DFT results

Pb$_2$ZrO$_4$ in I4/mmm by r2SCAN+rVV10 => bulk modulus B 57 GPa
NaTmF$_4$ in Pmn2$_1$ by r2SCAN (remark: 4f moments left out) => magnetization M 0.0 μB/atom